{"compound": "ScCrN2", "space_group": "C2/m, no. 12", "method": "r²SCAN+rVV10", "net magnetization [μ_B/atom]": 0.00}